the reaction CH3C(CH)CH3* → CH3C(CH)CH2* + H* on Si-terminated hexagonal MoSi2(10-11) was studied in harmonic transition-state theory on optB88-vdW//rev-vdW-DF2 (remark: the same calculation in rev-vdW-DF2 missed its lab check on barriers; the barrier may be too low, as DFT didn't follow the whole path), where its log10 of the forward rate coefficient in s⁻¹ at 200 °C equals 3.1, its log10 of the forward rate coefficient in s⁻¹ at 300 °C equals 4.8, its log10 of the forward rate coefficient in s⁻¹ at 400 °C equals 6.1 and its log10 of the backward rate constant in site⁻¹ s⁻¹ at 300 °C and unit coverages equals 1.6. Within harmonic transition-state theory on r2SCAN+rVV10//rev-vdW-DF2, the reaction Rh(CH2CHCHCH2)(Cp)* + O* → Rh(Cp)* + CH2CHCHCH2O* on Rh(211) (remark: the same calculation in rev-vdW-DF2 missed its lab check on barriers; the path may rise further; a much lower path may exist; only an estimate, as no saddle converged; the slab's lower magnetic state isn't used) is found to have a log10 of the forward rate constant in s⁻¹ at 200 °C, per site at unit coverages of -8.2, a log10 of the forward rate constant in s⁻¹ at 300 °C, per site at unit coverages of -4.5, a log10 of the forward rate constant in s⁻¹ at 400 °C, per site at unit coverages of -2.0 and a log10 of the backward rate constant in site⁻¹ s⁻¹ at 300 °C and unit coverages of -8.8. the reaction SiCl* → Cl* + Si* on Si-terminated ZrSi2(021) (axes c < a < b) was studied in harmonic transition-state theory on rev-vdW-DF2 (remark: this method missed its lab check on barriers), where its log10 of the forward rate coefficient in s⁻¹ at 200 °C equals 5.8, its log10 of the forward rate coefficient in s⁻¹ at 300 °C equals 7.0, its log10 of the forward rate coefficient in s⁻¹ at 400 °C equals 7.8 and its log10 of the backward rate constant in site⁻¹ s⁻¹ at 300 °C and unit coverages equals 3.8. Within harmonic transition-state theory on RPBE//rev-vdW-DF2, the reaction Al(CH3CH(CH2)CH3)2(iPr-amd)* → Al(CH3CH(CH2)CH3)(iPr-amd)* + CH3CH(CH2)CH3* on Al/Co-terminated CoAl(110) (iPr-amd: N,N'-diisopropylacetamidinate) (remark: further bonds break past the saddle; the reactant is unbound in this method, so this means little) is found to have a log10 of the forward rate coefficient in s⁻¹ at 200 °C of 12.7, a log10 of the forward rate coefficient in s⁻¹ at 300 °C of 12.8 and a log10 of the forward rate coefficient in s⁻¹ at 400 °C of 12.8. the reaction CCHCHC(O)CHC* → CHCHC* + CCHCO* on Ru(10-15) was studied in harmonic transition-state theory on r2SCAN+rVV10//rev-vdW-DF2 (remark: the same calculation in rev-vdW-DF2 missed its lab check on barriers), where its log10 of the forward rate coefficient in s⁻¹ at 200 °C equals 8.3, its log10 of the forward rate coefficient in s⁻¹ at 300 °C equals 9.2, its log10 of the forward rate coefficient in s⁻¹ at 400 °C equals 9.9 and its log10 of the backward rate constant in site⁻¹ s⁻¹ at 300 °C and unit coverages equals 3.9. Within harmonic transition-state theory on r2SCAN+rVV10//rev-vdW-DF2, the reaction Al(acac)Cl* → AlCl* + acac* on Al-terminated θ-CuAl2(001) (acac: acetylacetonate) (remark: the same calculation in rev-vdW-DF2 missed its lab check on barriers; the surface itself rearranges; DFT didn't follow the whole path) is found to have a log10 of the forward rate coefficient in s⁻¹ at 200 °C of 3.9, a log10 of the forward rate coefficient in s⁻¹ at 300 °C of 5.4, a log10 of the forward rate coefficient in s⁻¹ at 400 °C of 6.5 and a log10 of the backward rate constant in site⁻¹ s⁻¹ at 300 °C and unit coverages of 11.3. the surface reaction CH3NHCH_ads → CH3NHC_ads + H_ads on single-crystal Cu(111) was studied in harmonic transition-state theory on optB88-vdW//rev-vdW-DF2 (remark: the same calculation in rev-vdW-DF2 missed its lab check on barriers), where its log10 of the forward rate coefficient in s⁻¹ at 200 °C equals 5.3, its log10 of the forward rate coefficient in s⁻¹ at 300 °C equals 6.6, its log10 of the forward rate coefficient in s⁻¹ at 400 °C equals 7.5 and its log10 of the backward rate constant in site⁻¹ s⁻¹ at 300 °C and unit coverages equals 7.2. Within harmonic transition-state theory on optB88-vdW//rev-vdW-DF2, breakdown of Mo(CH2CHCH2)(CO) already adsorbed on molybdenum (321) into Mo(CO)* and CH2CHCH2* (remark: the same calculation in rev-vdW-DF2 missed its lab check on barriers) is found to have a log10 of the forward rate coefficient in s⁻¹ at 200 °C of 5.8, a log10 of the forward rate coefficient in s⁻¹ at 300 °C of 7.0, a log10 of the forward rate coefficient in s⁻¹ at 400 °C of 7.8 and a log10 of the backward rate constant in site⁻¹ s⁻¹ at 300 °C and unit coverages of 8.1. Within harmonic transition-state theory on RPBE//rev-vdW-DF2, Si2Cl6(ads) → 2 SiCl3(ads) on NiSi(111) with Ni/Si termination (remark: only an estimate, as no saddle converged; the reactant is unbound in this method, so this means little) is found to have a log10 of the forward rate coefficient in s⁻¹ at 200 °C of 0.2, a log10 of the forward rate coefficient in s⁻¹ at 300 °C of 2.3 and a log10 of the forward rate coefficient in s⁻¹ at 400 °C of 3.8. Within harmonic transition-state theory on r2SCAN+rVV10//rev-vdW-DF2, *CH3CH → *CH3 + *CH on the Si-terminated (111) facet of NiSi2 (remark: the same calculation in rev-vdW-DF2 missed its lab check on barriers) is found to have a log10 of the forward rate coefficient in s⁻¹ at 200 °C of -9.6, a log10 of the forward rate coefficient in s⁻¹ at 300 °C of -5.6, a log10 of the forward rate coefficient in s⁻¹ at 400 °C of -2.8 and a log10 of the backward rate constant in site⁻¹ s⁻¹ at 300 °C and unit coverages of -7.0. Within harmonic transition-state theory on rev-vdW-DF2, TaBr5(ad) + Al(CH3CH(CH2)CH3)2(ad) → TaBr4(ad) + Al(CH3CH(CH2)CH3)2Br(ad) on Al3Ta(110) (Al-terminated) (remark: this method missed its lab check on barriers; a lower minimum lies just before the saddle) is found to have a log10 of the forward rate constant in s⁻¹ at 200 °C, per site at unit coverages of 12.6, a log10 of the forward rate constant in s⁻¹ at 300 °C, per site at unit coverages of 12.5 and a log10 of the forward rate constant in s⁻¹ at 400 °C, per site at unit coverages of 12.4. Within harmonic transition-state theory on RPBE//rev-vdW-DF2, hydrogen transfer from adsorbed SiH2N(C(CH3)(NCH3))(CH3) to the Si-terminated (111) face of CoSi2 (forming SiHN(C(CH3)(NCH3))(CH3)* + H*) is found to have a log10 of the forward rate coefficient in s⁻¹ at 200 °C of 7.9, a log10 of the forward rate coefficient in s⁻¹ at 300 °C of 8.7, a log10 of the forward rate coefficient in s⁻¹ at 400 °C of 9.2 and a log10 of the backward rate constant in site⁻¹ s⁻¹ at 300 °C and unit coverages of 7.8. the elementary step Mo(NH3)F5* → Mo(NH2)F5* + H* on β-Mo2N(001) (Mo/N termination) was studied in harmonic transition-state theory on r2SCAN+rVV10//rev-vdW-DF2 (remark: the same calculation in rev-vdW-DF2 missed its lab check on barriers), where its log10 of the forward rate coefficient in s⁻¹ at 200 °C equals 1.5, its log10 of the forward rate coefficient in s⁻¹ at 300 °C equals 3.6 and its log10 of the forward rate coefficient in s⁻¹ at 400 °C equals 5.0. the reaction SiH2Cl* → SiH2* + Cl* on Si-terminated IrSi(011) (axes b < a < c) was studied in harmonic transition-state theory on r2SCAN+rVV10//rev-vdW-DF2 (remark: the same calculation in rev-vdW-DF2 missed its lab check on barriers), where its log10 of the forward rate coefficient in s⁻¹ at 200 °C equals 11.4, its log10 of the forward rate coefficient in s⁻¹ at 300 °C equals 11.7, its log10 of the forward rate coefficient in s⁻¹ at 400 °C equals 11.9 and its log10 of the backward rate constant in site⁻¹ s⁻¹ at 300 °C and unit coverages equals 8.1. Within harmonic transition-state theory on RPBE//rev-vdW-DF2, the elementary step *OH → *H + *O on the N/Ti-terminated (100) surface of TiN is found to have a log10 of the forward rate coefficient in s⁻¹ at 200 °C of 0.8, a log10 of the forward rate coefficient in s⁻¹ at 300 °C of 2.7, a log10 of the forward rate coefficient in s⁻¹ at 400 °C of 4.1 and a log10 of the backward rate constant in site⁻¹ s⁻¹ at 300 °C and unit coverages of 5.9. the reaction CH3OH* → CH2OH* + H* on Al-terminated Al3Ti(110) was studied in harmonic transition-state theory on rev-vdW-DF2 (remark: this method missed its lab check on barriers), where its log10 of the forward rate coefficient in s⁻¹ at 200 °C equals -4.1, its log10 of the forward rate coefficient in s⁻¹ at 300 °C equals -1.3, its log10 of the forward rate coefficient in s⁻¹ at 400 °C equals 0.8 and its log10 γ at 300 °C, γ = reaction probability per gas-surface collision equals -11.6. SiI3N(C(CH3)(NCH3))(CH3)* → SiI2N(C(CH3)(NCH3))(CH3)* + I* on the Ru/Si-terminated (110) surface of CsCl-type RuSi was studied in harmonic transition-state theory on optB88-vdW//rev-vdW-DF2 (remark: the same calculation in rev-vdW-DF2 missed its lab check on barriers; a lower, chelated state may have been missed), where its log10 of the forward rate coefficient in s⁻¹ at 200 °C equals 11.5, its log10 of the forward rate coefficient in s⁻¹ at 300 °C equals 11.7 and its log10 of the forward rate coefficient in s⁻¹ at 400 °C equals 11.8. the reaction CH3O* → HCHO* + H* on Ir(111) was studied in harmonic transition-state theory on rev-vdW-DF2 (remark: this method missed its lab check on barriers), where its log10 of the forward rate coefficient in s⁻¹ at 200 °C equals 11.0, its log10 of the forward rate coefficient in s⁻¹ at 300 °C equals 11.3, its log10 of the forward rate coefficient in s⁻¹ at 400 °C equals 11.5 and its log10 of the backward rate constant in site⁻¹ s⁻¹ at 300 °C and unit coverages equals 7.8. the reaction Ru(Cp)* → Ru(cyclo[CCHCHCHCH])* + H* on Al-terminated RuAl(100) was studied in harmonic transition-state theory on r2SCAN+rVV10//rev-vdW-DF2 (remark: the same calculation in rev-vdW-DF2 missed its lab check on barriers), where its log10 of the forward rate coefficient in s⁻¹ at 200 °C equals -10.7, its log10 of the forward rate coefficient in s⁻¹ at 300 °C equals -6.6, its log10 of the forward rate coefficient in s⁻¹ at 400 °C equals -3.8 and its log10 of the backward rate constant in site⁻¹ s⁻¹ at 300 °C and unit coverages equals 3.3. Within harmonic transition-state theory on rev-vdW-DF2, the reaction CH3OH* → CH3O* + H* on Co(0001) (remark: this method missed its lab check on barriers) is found to have a log10 of the forward rate coefficient in s⁻¹ at 200 °C of 6.4, a log10 of the forward rate coefficient in s⁻¹ at 300 °C of 7.6, a log10 of the forward rate coefficient in s⁻¹ at 400 °C of 8.4, a log10 of the backward rate constant in site⁻¹ s⁻¹ at 300 °C and unit coverages of 0.7 and a log10 γ at 300 °C, γ = reaction probability per gas-surface collision of -3.7. Within harmonic transition-state theory on RPBE//rev-vdW-DF2, the elementary step CH3CCH* + * → CH3CC* + H* on TaSi2(10-12) with Si termination (remark: the surface itself rearranges) is found to have a log10 of the forward rate coefficient in s⁻¹ at 200 °C of 2.8, a log10 of the forward rate coefficient in s⁻¹ at 300 °C of 4.7, a log10 of the forward rate coefficient in s⁻¹ at 400 °C of 6.0, a log10 of the backward rate constant in site⁻¹ s⁻¹ at 300 °C and unit coverages of 4.7 and a log10 γ at 300 °C, γ = reaction probability per gas-surface collision of -0.1. the reaction AlCpCl* → AlCl* + (Cp)* on Al-terminated γ-TiAl(110) was studied in harmonic transition-state theory on optB88-vdW//rev-vdW-DF2 (remark: the same calculation in rev-vdW-DF2 missed its lab check on barriers; the saddle has no imaginary mode on a rigid slab), where its log10 of the forward rate coefficient in s⁻¹ at 200 °C equals 8.4, its log10 of the forward rate coefficient in s⁻¹ at 300 °C equals 9.2, its log10 of the forward rate coefficient in s⁻¹ at 400 °C equals 9.7 and its log10 of the backward rate constant in site⁻¹ s⁻¹ at 300 °C and unit coverages equals 10.5. the reaction chain-C6* → CCCCC* + C* on Al/Ni-terminated NiAl(110) (chain-C6: a chain of bare carbon atoms) was studied in harmonic transition-state theory on optB88-vdW//rev-vdW-DF2 (remark: the same calculation in rev-vdW-DF2 missed its lab check on barriers), where its log10 of the forward rate coefficient in s⁻¹ at 200 °C equals -3.0, its log10 of the forward rate coefficient in s⁻¹ at 300 °C equals -0.4, its log10 of the forward rate coefficient in s⁻¹ at 400 °C equals 1.4 and its log10 of the backward rate constant in site⁻¹ s⁻¹ at 300 °C and unit coverages equals 1.0. Within harmonic transition-state theory on rev-vdW-DF2, the reaction NH* + O* → OH* + N* on W(110) (remark: this method missed its lab check on barriers) is found to have a log10 of the forward rate constant in s⁻¹ at 200 °C, per site at unit coverages of -3.4, a log10 of the forward rate constant in s⁻¹ at 300 °C, per site at unit coverages of -0.5, a log10 of the forward rate constant in s⁻¹ at 400 °C, per site at unit coverages of 1.5 and a log10 of the backward rate constant in site⁻¹ s⁻¹ at 300 °C and unit coverages of 8.5. Within harmonic transition-state theory on r2SCAN+rVV10//rev-vdW-DF2, the reaction CpH* → (Cp)* + H* on N-terminated ε-TaN(10-11) (remark: the same calculation in rev-vdW-DF2 missed its lab check on barriers) is found to have a log10 of the forward rate coefficient in s⁻¹ at 200 °C of 0.0, a log10 of the forward rate coefficient in s⁻¹ at 300 °C of 2.5, a log10 of the forward rate coefficient in s⁻¹ at 400 °C of 4.2, a log10 of the backward rate constant in site⁻¹ s⁻¹ at 300 °C and unit coverages of -4.5 and a log10 γ at 300 °C, γ = reaction probability per gas-surface collision of 0.0. Within harmonic transition-state theory on RPBE//rev-vdW-DF2, the surface reaction CH3C(O)N_ads → CH3CO_ads + N_ads on single-crystal Ni(111) is found to have a log10 of the forward rate coefficient in s⁻¹ at 200 °C of 0.7, a log10 of the forward rate coefficient in s⁻¹ at 300 °C of 2.7, a log10 of the forward rate coefficient in s⁻¹ at 400 °C of 4.2 and a log10 of the backward rate constant in site⁻¹ s⁻¹ at 300 °C and unit coverages of 7.2. the dissociation of adsorbed SiCl2N(C(CH3)(NCH(CH3)2))(CH(CH3)2) into adsorbed iPr-amd and adsorbed SiCl2 on Co/Si-terminated CoSi(100) (iPr-amd: N,N'-diisopropylacetamidinate) was studied in harmonic transition-state theory on r2SCAN+rVV10//rev-vdW-DF2 (remark: the same calculation in rev-vdW-DF2 missed its lab check on barriers; the slab's lower magnetic state isn't used), where its log10 of the forward rate coefficient in s⁻¹ at 200 °C equals 10.5, its log10 of the forward rate coefficient in s⁻¹ at 300 °C equals 11.0, its log10 of the forward rate coefficient in s⁻¹ at 400 °C equals 11.3 and its log10 of the backward rate constant in site⁻¹ s⁻¹ at 300 °C and unit coverages equals 7.5. Within harmonic transition-state theory on rev-vdW-DF2, the reaction CH3N(CH)CH2* → CH3N(CH)CH* + H* on Al/Ir-terminated IrAl(110) (remark: this method missed its lab check on barriers) is found to have a log10 of the forward rate coefficient in s⁻¹ at 200 °C of 4.5, a log10 of the forward rate coefficient in s⁻¹ at 300 °C of 5.9, a log10 of the forward rate coefficient in s⁻¹ at 400 °C of 6.9 and a log10 of the backward rate constant in site⁻¹ s⁻¹ at 300 °C and unit coverages of 2.0. Within harmonic transition-state theory on r2SCAN+rVV10//rev-vdW-DF2, the reaction Al(CH3CH(CH2)CH3)(Cp)* → Al(CH3CH(CH2)CH3)* + (Cp)* on Al/Sc-terminated Al3Sc(111) (remark: the same calculation in rev-vdW-DF2 missed its lab check on barriers) is found to have a log10 of the forward rate coefficient in s⁻¹ at 200 °C of 11.1, a log10 of the forward rate coefficient in s⁻¹ at 300 °C of 11.4, a log10 of the forward rate coefficient in s⁻¹ at 400 °C of 11.5 and a log10 of the backward rate constant in site⁻¹ s⁻¹ at 300 °C and unit coverages of 2.8. Within harmonic transition-state theory on r2SCAN+rVV10//rev-vdW-DF2, Rh(CH2CHCH2)(a) → Rh(a) + CH2CHCH2(a) on the RhAl(110) surface terminated by both Al and Rh (remark: the same calculation in rev-vdW-DF2 missed its lab check on barriers; DFT didn't follow the whole path) is found to have a log10 of the forward rate coefficient in s⁻¹ at 200 °C of 2.2, a log10 of the forward rate coefficient in s⁻¹ at 300 °C of 4.1, a log10 of the forward rate coefficient in s⁻¹ at 400 °C of 5.4 and a log10 of the backward rate constant in site⁻¹ s⁻¹ at 300 °C and unit coverages of 7.0. Within harmonic transition-state theory on RPBE//rev-vdW-DF2, the reaction CHNH* → CNH* + H* on Si-terminated TiSi(210) (axes b < c < a) is found to have a log10 of the forward rate coefficient in s⁻¹ at 200 °C of 6.2, a log10 of the forward rate coefficient in s⁻¹ at 300 °C of 7.6, a log10 of the forward rate coefficient in s⁻¹ at 400 °C of 8.6 and a log10 of the backward rate constant in site⁻¹ s⁻¹ at 300 °C and unit coverages of 11.2. the reaction CH2CH* → C2H2* + H* on Pt(111) was studied in harmonic transition-state theory on rev-vdW-DF2 (remark: this method missed its lab check on barriers), where its log10 of the forward rate coefficient in s⁻¹ at 200 °C equals 6.0, its log10 of the forward rate coefficient in s⁻¹ at 300 °C equals 7.3, its log10 of the forward rate coefficient in s⁻¹ at 400 °C equals 8.2 and its log10 of the backward rate constant in site⁻¹ s⁻¹ at 300 °C and unit coverages equals 5.7.